{"formula": "surface reaction CH3NH2(a) → CH3(a) + NH2(a) on NiSi(010) terminated by both Ni and Si atoms (cell with b < a < c)", "xc": "harmonic transition-state theory on RPBE//rev-vdW-DF2", "log10 k_fwd (s⁻¹) at 200 °C": -6.3, "log10 k_fwd (s⁻¹) at 300 °C": -2.8, "log10 k_fwd (s⁻¹) at 400 °C": -0.3, "log10 of the reverse reaction rate per site in s⁻¹ at unit coverages and 300 °C": -9.9, "log10 of the reactive sticking coefficient at 300 °C": -13.8}
{"formula": "SiHBr* → SiH* + Br* on C49 TiSi2(021) (Si-terminated, a < c < b setting)", "xc": "harmonic transition-state theory on rev-vdW-DF2", "remark": "this method missed its lab check on barriers", "log10 k_fwd (s⁻¹) at 200 °C": 11.4, "log10 k_fwd (s⁻¹) at 300 °C": 11.6, "log10 k_fwd (s⁻¹) at 400 °C": 11.8, "log10 of the reverse reaction rate per site in s⁻¹ at unit coverages and 300 °C": 5.3}
{"formula": "H elimination step Mo(N(CH3)2)4(ad) → Mo(CH3NCH2)(N(CH3)2)3(ad) + H(ad) on Si-modified Mo(110) (11.4 Si adatoms/nm²)", "case": "periodic surface cell of 1.75 square nanometres", "xc": "harmonic transition-state theory on r2SCAN+rVV10//rev-vdW-DF2", "remark": "the same calculation in rev-vdW-DF2 missed its lab check on clean surfaces' barriers; includes a transfer of charge that depends on the cell, and is probably overstated; may be too fast, as any rise to the separated fragments isn't counted", "log10 k_fwd (s⁻¹) at 200 °C": 7.4, "log10 k_fwd (s⁻¹) at 300 °C": 8.2, "log10 k_fwd (s⁻¹) at 400 °C": 8.7}
{"formula": "reaction Rh(acac)3* + O* → Rh(CH3C(O)CHC(CH2)O)(acac)2* + OH* on Rh(111) precovered with 5.1 O per nm²", "case": "1.57 nm² cell, acac: acetylacetonate", "xc": "harmonic transition-state theory on r2SCAN+rVV10//rev-vdW-DF2", "remark": "the same calculation in rev-vdW-DF2 missed its lab check on clean surfaces' barriers; the slab's lower magnetic state isn't used; may be too fast, as any rise to the separated fragments isn't counted", "log₁₀(k_1/s⁻¹), forward step, per site with θ = 1 for each adsorbed reactant, T = 200 °C": 0.2, "log₁₀(k_1/s⁻¹), forward step, per site with θ = 1 for each adsorbed reactant, T = 300 °C": 2.6, "log₁₀(k_1/s⁻¹), forward step, per site with θ = 1 for each adsorbed reactant, T = 400 °C": 4.2}
{"formula": "reaction CHNH(a) → CNH(a) + H(a) on Al-terminated γ-TiAl(110)", "xc": "harmonic transition-state theory on RPBE//rev-vdW-DF2", "log10 k_fwd (s⁻¹) at 200 °C": 11.2, "log10 k_fwd (s⁻¹) at 300 °C": 11.6, "log10 k_fwd (s⁻¹) at 400 °C": 11.9, "log10 of the reverse reaction rate per site in s⁻¹ at unit coverages and 300 °C": 7.8}
{"formula": "the reaction Si2H6* + F* → SiH3SiH2* + HF* on Ir(111) precovered with 11.6 F per nm²", "case": "1.03 nm² cell", "xc": "harmonic transition-state theory on optB88-vdW//rev-vdW-DF2", "remark": "the same calculation in rev-vdW-DF2 missed its lab check on clean surfaces' barriers; a pose with a barely broken bond is lower; an adsorbate has partly split; an adsorbed state may be short-lived; it may split as it lands; only an estimate, as no saddle converged; may be too fast, as any rise to the separated fragments isn't counted", "log₁₀(k_1/s⁻¹), forward step, per site with θ = 1 for each adsorbed reactant, T = 200 °C": 8.4, "log₁₀(k_1/s⁻¹), forward step, per site with θ = 1 for each adsorbed reactant, T = 300 °C": 9.2, "log₁₀(k_1/s⁻¹), forward step, per site with θ = 1 for each adsorbed reactant, T = 400 °C": 9.7}
{"formula": "reaction Al(C2H5)2* + TiCpCl3* → Al(C2H5)2Cl* + TiCpCl2* on Al-terminated Al3Ti(110)", "xc": "harmonic transition-state theory on RPBE//rev-vdW-DF2", "remark": "a lower minimum lies just before the saddle", "log₁₀(k_1/s⁻¹), forward step, per site with θ = 1 for each adsorbed reactant, T = 200 °C": 5.7, "log₁₀(k_1/s⁻¹), forward step, per site with θ = 1 for each adsorbed reactant, T = 300 °C": 6.6, "log₁₀(k_1/s⁻¹), forward step, per site with θ = 1 for each adsorbed reactant, T = 400 °C": 7.2}
{"formula": "reaction Ru(C6H6)* → Ru(cyclo[CCHCHCHCHCH])* + H* on Ru(0001)", "xc": "harmonic transition-state theory on r2SCAN+rVV10//rev-vdW-DF2", "remark": "the same calculation in rev-vdW-DF2 missed its lab check on barriers", "log10 k_fwd (s⁻¹) at 200 °C": 1.7, "log10 k_fwd (s⁻¹) at 300 °C": 3.6, "log10 k_fwd (s⁻¹) at 400 °C": 4.9, "log10 of the reverse reaction rate per site in s⁻¹ at unit coverages and 300 °C": 0.5}
{"formula": "Al(CH2CHCH2)Cl* → Al(CH2CHCH2)* + Cl* on Al/Rh-terminated RhAl(110)", "xc": "harmonic transition-state theory on optB88-vdW//rev-vdW-DF2", "remark": "the same calculation in rev-vdW-DF2 missed its lab check on barriers", "log10 k_fwd (s⁻¹) at 200 °C": 7.6, "log10 k_fwd (s⁻¹) at 300 °C": 8.6, "log10 k_fwd (s⁻¹) at 400 °C": 9.3, "log10 of the reverse reaction rate per site in s⁻¹ at unit coverages and 300 °C": 12.3}
{"formula": "dissociation step MoO2(HCl)NCl(ad) → MoO2NCl(ad) + HCl(ad) on β-Mo2N(001) with mixed Mo/N termination", "xc": "harmonic transition-state theory on r2SCAN+rVV10//rev-vdW-DF2", "remark": "the same calculation in rev-vdW-DF2 missed its lab check on barriers; only an estimate, as no saddle converged", "log10 k_fwd (s⁻¹) at 200 °C": 10.0, "log10 k_fwd (s⁻¹) at 300 °C": 10.3, "log10 k_fwd (s⁻¹) at 400 °C": 10.6, "log10 of the reverse reaction rate per site in s⁻¹ at unit coverages and 300 °C": 8.3}
{"formula": "conversion of adsorbed cyclic CCCHCHCH into adsorbed CHCHCHCC on Al3Ta(110) with Al termination", "xc": "harmonic transition-state theory on r2SCAN+rVV10//rev-vdW-DF2", "remark": "the same calculation in rev-vdW-DF2 missed its lab check on barriers", "log10 k_fwd (s⁻¹) at 200 °C": -2.8, "log10 k_fwd (s⁻¹) at 300 °C": 0.0, "log10 k_fwd (s⁻¹) at 400 °C": 2.0, "lg(k_rev/s⁻¹) at 300 °C": 1.3}
{"formula": "the reaction Al(N(CH3)2)(MeCp)* → Al(MeCp)* + N(CH3)2* on Al/Sc-terminated Al3Sc(111)", "xc": "harmonic transition-state theory on optB88-vdW//rev-vdW-DF2", "remark": "the same calculation in rev-vdW-DF2 missed its lab check on barriers", "log10 k_fwd (s⁻¹) at 200 °C": 6.0, "log10 k_fwd (s⁻¹) at 300 °C": 7.3, "log10 k_fwd (s⁻¹) at 400 °C": 8.2, "log10 of the reverse reaction rate per site in s⁻¹ at unit coverages and 300 °C": 8.9}
{"formula": "HN(CH3)2* → N(CH3)2* + H* on Al/Ni-terminated NiAl(110)", "xc": "harmonic transition-state theory on optB88-vdW//rev-vdW-DF2", "remark": "the same calculation in rev-vdW-DF2 missed its lab check on barriers", "log10 k_fwd (s⁻¹) at 200 °C": 4.1, "log10 k_fwd (s⁻¹) at 300 °C": 5.7, "log10 k_fwd (s⁻¹) at 400 °C": 6.8, "log10 of the reverse reaction rate per site in s⁻¹ at unit coverages and 300 °C": 7.7, "log10 of the reactive sticking coefficient at 300 °C": -1.8}
{"formula": "reaction CN* → C* + N* on Mo/Si-terminated tetragonal MoSi2(110)", "xc": "harmonic transition-state theory on rev-vdW-DF2", "remark": "this method missed its lab check on barriers", "log10 k_fwd (s⁻¹) at 200 °C": -2.1, "log10 k_fwd (s⁻¹) at 300 °C": 0.5, "log10 k_fwd (s⁻¹) at 400 °C": 2.3, "log10 of the reverse reaction rate per site in s⁻¹ at unit coverages and 300 °C": -10.4}
{"formula": "*CHCCHO → *CHCCO + *H over Cu(111)", "xc": "harmonic transition-state theory on optB88-vdW//rev-vdW-DF2", "remark": "the same calculation in rev-vdW-DF2 missed its lab check on barriers", "log10 k_fwd (s⁻¹) at 200 °C": 2.4, "log10 k_fwd (s⁻¹) at 300 °C": 4.3, "log10 k_fwd (s⁻¹) at 400 °C": 5.7, "log10 of the reverse reaction rate per site in s⁻¹ at unit coverages and 300 °C": 6.5, "log10 of the reactive sticking coefficient at 300 °C": -0.2}
{"formula": "*CH3NC(CH3)NCH2 → *CH3NC(CH3)NCH + *H over Co(0001)", "xc": "harmonic transition-state theory on optB88-vdW//rev-vdW-DF2", "remark": "the same calculation in rev-vdW-DF2 missed its lab check on barriers", "log10 k_fwd (s⁻¹) at 200 °C": 9.9, "log10 k_fwd (s⁻¹) at 300 °C": 10.5, "log10 k_fwd (s⁻¹) at 400 °C": 10.9, "log10 of the reverse reaction rate per site in s⁻¹ at unit coverages and 300 °C": 8.4, "log10 of the reactive sticking coefficient at 300 °C": 0.0}
{"formula": "the reaction cyclo[CCHCHCHCHCH]* → CHCHCHCHCCH* on N/Ti-terminated TiN(100)", "xc": "harmonic transition-state theory on RPBE//rev-vdW-DF2", "log10 k_fwd (s⁻¹) at 200 °C": -23.0, "log10 k_fwd (s⁻¹) at 300 °C": -16.7, "log10 k_fwd (s⁻¹) at 400 °C": -12.3, "lg(k_rev/s⁻¹) at 300 °C": 6.1}
{"formula": "SiH2I2_ads → SiH2I_ads + I_ads on silicon-terminated tetragonal WSi2(112)", "xc": "harmonic transition-state theory on RPBE//rev-vdW-DF2", "remark": "the reactant is unbound in this method, so this means little", "log10 k_fwd (s⁻¹) at 200 °C": 9.4, "log10 k_fwd (s⁻¹) at 300 °C": 9.9, "log10 k_fwd (s⁻¹) at 400 °C": 10.3}
{"formula": "dissociation of adsorbed SiClF2 into SiF2* and Cl* on Si-terminated Mo5Si3(110)", "xc": "harmonic transition-state theory on rev-vdW-DF2", "remark": "this method missed its lab check on barriers", "log10 k_fwd (s⁻¹) at 200 °C": 9.7, "log10 k_fwd (s⁻¹) at 300 °C": 10.2, "log10 k_fwd (s⁻¹) at 400 °C": 10.6, "log10 of the reverse reaction rate per site in s⁻¹ at unit coverages and 300 °C": 4.5}
{"formula": "SiHCl3* -> SiCl3* + H* on PtSi(011) with Si termination, in the b < a < c setting", "xc": "harmonic transition-state theory on rev-vdW-DF2", "remark": "this method missed its lab check on barriers", "log10 k_fwd (s⁻¹) at 200 °C": 9.5, "log10 k_fwd (s⁻¹) at 300 °C": 9.9, "log10 k_fwd (s⁻¹) at 400 °C": 10.2, "log10 of the reverse reaction rate per site in s⁻¹ at unit coverages and 300 °C": -1.3, "log10 of the reactive sticking coefficient at 300 °C": -3.1}
{"formula": "reaction AlH(Me-amd)* → Al(Me-amd)* + H* on Al-terminated RuAl(100)", "case": "Me-amd: N,N'-dimethylacetamidinate", "xc": "harmonic transition-state theory on RPBE//rev-vdW-DF2", "log10 k_fwd (s⁻¹) at 200 °C": 4.1, "log10 k_fwd (s⁻¹) at 300 °C": 5.7, "log10 k_fwd (s⁻¹) at 400 °C": 6.9, "log10 of the reverse reaction rate per site in s⁻¹ at unit coverages and 300 °C": 10.5}
{"formula": "reaction Rh(CH3C(O)CHC(CH2)O)(acac)2* → Rh(acac)2* + CH3C(O)CHC(CH2)O* on Si-terminated MnP-type RhSi(011) (axes b < a < c)", "case": "acac: acetylacetonate", "xc": "harmonic transition-state theory on r2SCAN+rVV10//rev-vdW-DF2", "remark": "the same calculation in rev-vdW-DF2 missed its lab check on barriers; the barrier may be too low, as DFT didn't follow the whole path; the saddle is mainly another motion than the bond's breaking", "log10 k_fwd (s⁻¹) at 200 °C": -0.7, "log10 k_fwd (s⁻¹) at 300 °C": 1.7, "log10 k_fwd (s⁻¹) at 400 °C": 3.4, "log10 of the reverse reaction rate per site in s⁻¹ at unit coverages and 300 °C": -13.2}
{"formula": "reaction Ir(Me-amd)* + H* → Ir* + HMe-amd* on Al/Ir-terminated IrAl(110)", "case": "HMe-amd: N,N'-dimethylacetamidine, Me-amd: N,N'-dimethylacetamidinate", "xc": "harmonic transition-state theory on rev-vdW-DF2", "remark": "this method missed its lab check on barriers", "log₁₀(k_1/s⁻¹), forward step, per site with θ = 1 for each adsorbed reactant, T = 200 °C": -2.9, "log₁₀(k_1/s⁻¹), forward step, per site with θ = 1 for each adsorbed reactant, T = 300 °C": -0.5, "log₁₀(k_1/s⁻¹), forward step, per site with θ = 1 for each adsorbed reactant, T = 400 °C": 1.2, "log10 of the reverse reaction rate per site in s⁻¹ at unit coverages and 300 °C": 9.5}
{"formula": "the reaction SiH3N(C(CH3)(NCH(CH3)2))(CH(CH3)2)* → iPr-amd* + SiH3* on Si-terminated CoSi2(111)", "case": "iPr-amd: N,N'-diisopropylacetamidinate", "xc": "harmonic transition-state theory on RPBE//rev-vdW-DF2", "remark": "the reactant is unbound in this method, so this means little", "log10 k_fwd (s⁻¹) at 200 °C": 6.5, "log10 k_fwd (s⁻¹) at 300 °C": 7.6, "log10 k_fwd (s⁻¹) at 400 °C": 8.3}
{"formula": "CH3N(CH3)CH2CH(CH2)O* → CH3N(CH3)CH2CHCH2* + O* on the Al-terminated θ-CuAl2(001) surface", "xc": "harmonic transition-state theory on rev-vdW-DF2", "remark": "this method missed its lab check on barriers; the surface itself rearranges", "log10 k_fwd (s⁻¹) at 200 °C": 10.1, "log10 k_fwd (s⁻¹) at 300 °C": 10.7, "log10 k_fwd (s⁻¹) at 400 °C": 11.1}